DFT results

HSE06 on r²SCAN geometries gives an In atom (bonded to 6 O; 3.32 Å from the defect) at interstitial H (charge +1; as a hydroxyl; nearest metals In at 2.6 Å, Ga at 2.7 Å, In at 2.7 Å, In at 3.3 Å and In at 3.4 Å) in amorphous oxide with a metal composition of In:Ga:Zn = 10:1:1 (remark: such values missed their lab check, which had only other elements; a learned potential made the glass; includes a lasting rearrangement of the glass; the sign means little, as η is near 1) an indium-115 quadrupolar coupling C_Q of -217 MHz.

HISS gives F on O's site in amorphous In-Ga oxide (In:Ga = 1:5) (at an O site originally bonded to Ga at 1.82 Å, Ga at 1.85 Å, In at 2.13 Å) (remark: a learned potential made the glass; not checked against measurements; one site in one model) a Fermi level, counted upwards from the conduction band minimum, at which the ion takes two electrons and parts into a neutral O vacancy and a distant ion (charge +1) of -0.05 eV.

r²SCAN predicts that an unsupported (110) film with a thickness of 1.21 nm, made of Rh (Fm-3m, cubic) (9 atomic layers, with 9.8 H atoms/nm² adsorbed in an ordered layer on the top face) (remark: this method missed its lab check on elements' work functions; magnetic here, unlike the bulk, perhaps spuriously) has a (Φ_top + Φ_bottom)/2 of 5.08 eV.

HSE06 on r²SCAN geometries predicts that an O atom (bonded to 1 In and 2 Ga; 2.68 Å from the defect) at interstitial H (charge -1; as H on metal; nearest metals Ga at 1.5 Å, Ga at 2.6 Å, Ga at 2.9 Å, In at 2.9 Å and Ga at 3.0 Å) in amorphous oxide of In and Ga in the atomic ratio 1:1 (remark: such values missed their lab check; a learned potential made the glass; usually not the lowest form at this charge; includes a lasting rearrangement of the glass) has a ¹⁷O quadrupolar coupling constant C_Q of 4.33 MHz.

HSE06 gives a vanadium substitutional on silicon next to a fluorine interstitial in 4H-SiC (P63mc, hexagonal) (4H polytype, charge +1, spin 1/2, on the quasi-cubic site of Si, about C1 symmetry, nucleus: V with 1 F at 1.85 Å, 4 C at 1.91 to 2.14 Å and 3 Si at 2.52 to 2.57 Å, part of the defect and with the most spin) an integrated spin magnetization in the atom's Voronoi volume of 0.960 electrons, a s-projected spin magnetization within the atom's PAW sphere of 0.007 electrons, an integrated p spin density inside the atomic PAW sphere of 0.001 electrons and a d contribution to the site's PAW-sphere spin magnetisation of 0.948 electrons.

r²SCAN ΔSCF predicts that an O atom (neighbours Ga at 1.80 Å (which has 4 O), Ga at 1.83 Å (5 O), Zn at 2.07 Å (4 O)) in amorphous oxide of Ga and Zn in the atomic ratio 5:1 (defect-free, quenched sample 4) (remark: not checked against measurements; a learned potential made the glass) has an O 1s BE shift vs. mean O BE of the defect-free film of -0.15 eV.

r²SCAN predicts that an O atom (bonded to 4 In; 3.28 Å from the defect) at an O vacancy holding one H (charge +1; as H on metal; the missing O was bonded to 4 In; nearest metals In at 2.2 Å, In at 2.3 Å, In at 2.3 Å, In at 2.4 Å and In at 3.6 Å) in amorphous oxide of In and Ga in the atomic ratio 3:1 (remark: such values missed their lab check; a learned potential made the glass) has a ¹⁷O quadrupolar coupling constant C_Q of -2.85 MHz and an asymmetry ηQ of the quadrupole coupling tensor of 0.62.

PBEsol on HSE06 geometries gives a carbon–yttrium defect pair (C_O–Y_Zr) in monoclinic ZrO2 (P21/c, monoclinic) (charge 0, spin 1/2, on the O site with 3 Zr at a mean 2.09 Å, about C1 symmetry, nucleus: Zr with 6 O at 2.09 to 2.31 Å and 1 C at 2.25 Å, 2.25 Å from the atom with the most spin) (remark: the isotropic part is numerically unsure by about 3 MHz; the isotropic part lacks core polarization) an isotropic hyperfine parameter a for zirconium-91 of 8.86 MHz.

transition-state theory with Eckart tunneling on ωB97M-V//ωB97X-D3(BJ) predicts that the gas-phase formation of SiHCl2CH3 and In(CH3)2Cl from SiHCl3 and In(CH3)3 via ligand exchange (remark: not checked against measurements) has a log10 of the ratio of reaction rate to collision rate at 100 °C in the high-pressure limit of -17.4, a log10 of the ratio of reaction rate to collision rate at 200 °C in the high-pressure limit of -15.1, a log10 of the ratio of reaction rate to collision rate at 300 °C in the high-pressure limit of -13.5 and a log10 of the ratio of reaction rate to collision rate at 400 °C in the high-pressure limit of -12.4.

PBEsol on rescaled r²SCAN geometries predicts that a free-standing [110] nanowire (d = 0.8 nm) of Pt2Si (platinum silicide) (I4/mmm, tetragonal) (18 atoms per repeat, as Pt12Si6) has a Fermi-level DOS per atom of 0.400 states/(eV atom).

r²SCAN ΔSCF gives the O atom (of those within 4 Å) whose 1s level changes most at an O vacancy (charge 0) in amorphous oxide with a metal composition of In:Ga:Zn = 2:1:2 (remark: not checked against measurements; a learned potential made the glass; some sites may ionize in a larger cell; some sites include a lasting rearrangement of the glass) a mean core-level binding-energy shift ΔEB of O 1s (3 sites bonded to 1 In and 2 Ga, zero at the O average of the defect-free film) of 0.05 eV.

rev-vdW-DF2//r²SCAN+rVV10 predicts that the reaction Hf(tfac)3* + Cl* + Htfac(g) → Hf(tfac)4* + HCl(g) (tfac = trifluoroacetylacetonate) at a top Hf atom (originally bonded to 4 O and 3 Cl) on chlorinated (-111) facet of m-HfO2 carrying 9.2 Cl per square nanometre (1.31 nm² cell) (remark: not checked against measurements; crowded by its periodic images; includes the strain of a crowded layer; may include a rearrangement of the surface) has a ligand uptake energy (negative = exothermic) of 0.00 eV.